1. amorphous SiO2 with 4.1 OH per nm², tricarbonyl(trimethylenemethane)ruthenium adsorbed on a full inhibitor layer of 1,3-diisopropylimidazol-2-ylidene (bound by IiPr + H* → C9H17N2*; 0.7 per nm²), 1.45 nm² cell: transition-state theory on rev-vdW-DF2//r2SCAN+rVV10 (remark: not checked against measurements; one patch of a glass that a learned potential made; the slab has a lower form; with estimated vibrations) Arrhenius activation energy of molecular desorption (250 °C) 0.49 eV, log10 of the rate constant of molecular desorption in s⁻¹ (150 °C) 11.7, log10 of the rate constant of molecular desorption in s⁻¹ (250 °C) 12.8
2. W (110), bare, HfCl4 adsorbed on a full inhibitor layer of (tert-butyl)(dimethylamino)dimethylsilane (bound by SiMe2(tBu)(NMe2) → SiC8H20N* + ½ H2; 2.0 per nm²), in-plane cell area 1.48 nm², pressure of the gas 10 Pa: transition-state theory on r2SCAN+rVV10 (remark: not checked against measurements; it binds more strongly between the inhibitors; rates may be too high at low temperature; with estimated vibrations) log10 of the equilibrium fractional coverage by the intact molecule, ignoring reactions (250 °C) -8.8
3. Ru (0001), bare, H2 adsorbed on a full inhibitor layer of butyltrihydroxysilane (bound by Si(nBu)(OH)3 → SiC4H11O3* + ½ H2; 5.1 per nm²), 1.57 nm² supercell: rev-vdW-DF2//r2SCAN+rVV10 (remark: r2SCAN+rVV10 missed its lab check on layers' densities and losses) molecular adsorption energy (negative if bound) -0.12 eV
4. Cu (111), bare, HfCl4 adsorbed on a full inhibitor layer of imidazole (bound by imidazole → C3H3N2* + ½ H2; 6.1 per nm²), 1.48 nm² supercell: r2SCAN+rVV10 shortest distance from the molecule's Hf to an inhibitor's H 3.16 Å, height of the precursor's Hf above the undisturbed layer's top heavy atom 3.1 Å, net Bader charge of the adsorbed molecule -0.16 e